## Nb2NaS4 (P2/m, #10)
r2SCAN+rVV10 results
energy of formation: -1.28 eV/atom

## Au2CaSi2 (I4/mmm, #139)
r2SCAN results
net moment: 0.00 μB/atom